At the ωB97M-V/C-PCM//B3LYP-D4 level, HF2⁻-induced rupture of the Si–C bond of Si(OH)3-CH(SiH3)2 (a molecular model of SiC or SiCO) in aqueous media (3 further explicit waters, etchant at 1 mol/L, associative path) (remark: this method missed its lab check) shows a Gibbs energy of activation at 25 °C taken as the largest increase from the reactants or any preceding minimum of 116.2 kJ mol⁻¹ and a common logarithm of the transition-state theory (TST) rate per bond per second in 1 molar etchant at 25 °C of -7.6. According to PBEsol on HSE06 geometries, interstitial H (charge -1; 0.1 Å into the amorphous HfO2 from the interface; nearest its centre are H at 0.0 Å, Hf at 1.9 Å and Hf at 1.9 Å) in a stack of amorphous HfO2 on amorphous Al2O3 (remark: atoms' shifts narrowly missed their lab check; one small model of the interface; includes a wider rearrangement of the stack) has an initial-state ΔBE(Al 2p) due to the defect (avg. of 2 atoms, higher ΔBE of 2 site types 3.2 Å from defect center) of -0.07 eV, a defect-induced O 1s BE shift in the initial-state approximation (one atom, 3.3 Å from the defect center) of -0.01 eV and a defect-induced O 1s BE shift in the initial-state approximation (one atom, 3.6 Å from the defect center) of -0.12 eV. At the r2SCAN meta-GGA level, an O atom (bonded to 1 In, 1 Ga and 2 Zn; 3.80 Å from the defect) at interstitial H (charge -1; as a hydroxyl; nearest metals Zn at 2.4 Å, Ga at 2.5 Å, Ga at 2.7 Å, Zn at 2.9 Å and Zn at 2.9 Å) in InGaZnO4 in the amorphous phase (remark: not checked against measurements; a learned potential made the glass; it may ionize in a larger cell; metals trap two of the electrons, and in HSE06 such forms are almost never as stable as charge +1; without the cell's charged background, about 0.2 eV higher per unit of positive charge; with the core hole its sign may differ) shows an initial-state O 1s core-level binding energy shift relative to the O average in the defect-free film of -0.06 eV and an initial-state O 1s core-level binding energy shift relative to the same atom in the defect-free structure of 0.03 eV. According to LDA on r2SCAN geometries, slip by 1/6[11-2] on the (111) plane in CdTe (F-43m, no. 216) (in the glide set, with 10×10²⁰ free electrons per cm³) (remark: not checked against measurements) has an unstable stacking energy, atoms relaxed only perpendicular to the fault plane of 590 mJ/m² and a generalized stacking fault energy (GSFE) at the end of the slip path, relaxed only normal to the fault plane of 25.9 mJ/m². At the PBE0-D3(BJ)/SMD//B3LYP-D4 with no outer waters level, the aqueous conversion of [In(C2H3O3)(H2O)4]²⁺ (octahedral, singlet, ligand bound by 1 alcohol OH and 1 carboxyl O, protonated at coordinated alcohol O) to [In(C2H3O3)(H2O)6]²⁺ (dodecahedral, singlet, ligand bound by 1 alcohol OH and 1 carboxyl O, protonated at coordinated alcohol O) (balanced by liquid water; ligand, in any protonation state: glycolate) (remark: not checked against measurements) shows a standard-state Gibbs free energy change (25 °C) of 32.5 kJ mol⁻¹. According to HISS, a Te-for-O substitution in monoclinic HfO2 (on the O site with 3 Hf neighbours at a mean 2.08 Å, net spin 1 μB at charge +1 and 0 μB at charge 0) (remark: it has rearranged away from the named sites; one charge is never the lowest (negative U); this method missed its lab check) has a (+/0) thermodynamic transition level above the valence band edge of 3.18 eV and a (+/0) thermodynamic transition level below the conduction band edge of 3.40 eV. According to DFT (PBEsol), BaSnO3 crystallized in a perovskite lattice ((111) film at 0% biaxial strain, space group R-3c) (remark: not checked against measurements; its symmetry isn't settled) has a strain energy with respect to the stress-free structure of 0.1 meV per formula unit and an in-plane stress (σxx + σyy)/2 (tensile positive) of -0.2 GPa. According to RPBE//rev-vdW-DF2, TaCl adsorbed on the N termination of epsilon-TaN(10-11) (remark: the same calculation in rev-vdW-DF2 missed its lab check) has a formation energy referenced to solid Ta and gas-phase HCl and H2 of -1.11 eV. According to rev-vdW-DF2, the band of the symmetric C-H stretch of CH3 bonded to C (3 modes per cell) at the reacting site after the step Si-H* + Hf(NEtMe)4 → Si-Hf(NEtMe)3* + HNEtMe on H-passivated Si(111) surface with one H bonded to each top-layer Si (1.2 nm² cell) (remark: the product may have lower forms) has an avg. bond length (stretching bonds) of 1.103 Å. According to DFT (PBEsol), interstitial B at the dislocation whose line lies at 60° to its 1/2⟨110⟩ Burgers vector in Cu (Fm-3m, no. 225) (Burgers vector 1/2⟨110⟩, line along ⟨110⟩, glide plane (111), one defect per 7.6 Å of line) has a dNN(B) at the dislocation core of 1.95 Å, a Löwdin charge on B at the dislocation core of -1.53 e, a distance r from the core center, most stable site of 4.9 Å and an excess Voronoi volume of its most stable site in the clean dislocation core of 2.5 %. According to r2SCAN meta-GGA, h-BN-like Al0.75Sc0.25N with 16.7% Ga substitution on the cation sublattice, layers constrained to be planar (clamped to the wurtzite phase's (0001) plane at -3% biaxial strain, one quasi-random Al28Sc12Ga8N48 cell) (remark: not checked against measurements) has a cell length a of 3.134 Å and a lattice parameter c of 5.029 Å. At the LAK level, C15 Pd2Ca (r2SCAN structure) shows a Sharvin conductance per unit area through the (001) plane of 0.401 ×10¹⁵ S/m², a Sharvin conductance per unit area through the (110) plane of 0.404 ×10¹⁵ S/m² and a Sharvin conductance per unit area through the (111) plane of 0.401 ×10¹⁵ S/m². At the HSE06 hybrid DFT level, a Mg-for-Si substitution next to an O monovacancy in alpha-quartz SiO2 (charge +1, spin 1/2, about C1 symmetry, nucleus: Si with 4 O at 1.59 to 1.67 Å, 1.67 Å from the atom with the most spin) (remark: HSE06, which gave the structure, may spread the hole too far; the isotropic part lacks core polarization) shows a smallest-magnitude principal value of the ²⁹Si hyperfine tensor of 30.9 MHz, a ²⁹Si hyperfine parameter A2 (principal values ordered by magnitude) of 33.0 MHz and a ²⁹Si principal hyperfine coupling constant of largest magnitude of 34.0 MHz. At the rev-vdW-DF2 with spin-orbit coupling level, a 5-layer stack of WSe2 in AbA BcB CbC AcA CbC stacking (sites lettered from the bottom, anions in capitals) (remark: not checked against measurements) shows a conduction band edge at a fraction 0.56 of the path from Γ to K with respect to the vacuum level above the slab of -4.126 eV, a share of the CBM partial charge density in layer 1 from the bottom of 1 %, a share of the CBM partial charge density in layer 2 from the bottom of 8 %, a share of the CBM partial charge density in layer 3 from the bottom of 31 %, a share of the CBM partial charge density in layer 4 from the bottom of 44 % and a share of the CBM partial charge density in layer 5 from the bottom of 16 %. According to DLPNO-CCSD(T)/CBS//B3LYP-D4 plus ωB97M-V/SMD solvation with no outer waters, the reaction [Zn(H2O)6]²⁺ + C3H6NO2⁻ ⇌ [Zn(C3H6NO2)(H2O)4]⁺ + 2 H2O in aqueous solution (ligand, in any protonation state: β-alaninate) (remark: the same calculation in ωB97M-V/SMD missed its lab check; the method's mean absolute error on like measurements is 9.5 log units) has a log K for binding at 25 °C of 13.5. At the rev-vdW-DF2 level, HCOOH* dissociation to COOH* + H* on Cl/Rh(111) with 6.0 Cl atoms/nm² (1.01 nm² cell) (remark: this method missed its lab check on clean surfaces' barriers) shows a forward activation barrier from the adsorbed reactant of 0.52 eV and a reverse reaction barrier with respect to separately adsorbed products of 0.81 eV. According to HSE06 on r2SCAN geometries, a Ga atom (bonded to 5 O; 3.71 Å from the defect) at an O vacancy (charge 0; the missing O was bonded to 1 In and 3 Zn; nearest metals Zn at 1.5 Å, Zn at 1.7 Å, Zn at 1.8 Å, In at 2.3 Å and Zn at 3.3 Å) in In-Ga-Zn oxide (amorphous, 1:1:4 metal atomic ratio) (remark: such values missed their lab check; a learned potential made the glass) has a ⁷¹Ga quadrupole coupling constant (C_Q) of -13.9 MHz. At the r2SCAN + Boltzmann transport level, Si-terminated fluorite-structure NiSi2(111) with 8.0 × 10¹⁴ F atoms/cm², randomly deposited and then annealed (mean of 2 samples, cut with its top layer 0.78 Å above the next (Ni) layer, 151 Å² surface cell) (remark: this method missed its lab check on pure metals) shows a fraction of drift momentum lost in surface scattering, 1 - p (0 if specular) of 0.684 and a dρ/d(1/t) per surface in the thick-film limit of 20.73 μΩ cm nm. According to RPBE, the (411) twin boundary in β-Sn (remark: the same calculation in r2SCAN missed its lab check; sensitive to the k-points) has a grain boundary energy per unit area of 0.154 J m-2. At the r2SCAN meta-GGA level, Mg at the (11-21)[1-100] symmetric tilt grain boundary of hcp Ru (substituting for Ru on the boundary plane, one solute atom per 0.84 nm²) (remark: this method missed its lab check) shows an energy of the segregated solute minus that of the solute on a substitutional site in bulk Ru of -0.49 eV. At the r2SCAN meta-GGA level, ZnO (space group P6_3mc) doped with 8.8×10²⁰ cm⁻³ of In replacing 2.08% of the Zn atoms (periodic array of neutral dopants, at the undoped r2SCAN lattice, no spin-orbit coupling) (remark: not checked against measurements) shows a Fermi velocity relative to that of the undoped band, corrected for supercell zone folding of 0.98, a band-unfolding weight on the Fermi surface of 93 %, an indium admixture in the band at the Fermi energy of 6.7 % and a projected weight of the undoped band on the atom to be replaced, at the Fermi surface of 0.9 %. At the rev-vdW-DF2 level, SiH3SiH2 adsorbed on Ni/Si-terminated NiSi(111) precovered with 1.9 acac per nm² (1.54 nm² cell, acac: acetylacetonate) shows a nearest-neighbour distance from adsorbate Si to surface Si of 2.39 Å, a d_max(Si-H) within the adsorbate of 1.50 Å and an intra-adsorbate Si–Si bond length of 2.36 Å. According to DD-PBE0, missing oxygen atom in amorphous In-Ga-Zn oxide with In, Ga and Zn in the atomic ratio 3:1:2 (Fermi level at the conduction band minimum, against ½O2) (remark: a learned potential made the glass; not checked against measurements) has a standard deviation among samples of the sum E_f(most stable site) + long-range Em, charge +2 of 0.25 eV. At the optB88-vdW//rev-vdW-DF2 level, SiH4* dissociation to SiH3* + H* on Br/Mo(110) with 3.6 Br atoms/nm² (1.12 nm² cell) (remark: the same calculation in rev-vdW-DF2 missed its lab check on clean surfaces' barriers) shows an ETS relative to the gas-phase reactant of -1.94 eV.